DFT results

* Ge₂N₄Si (Cc), ε_biax = +1.2% in the (001) plane: HSE06@PBE calculated band gap 3.83 eV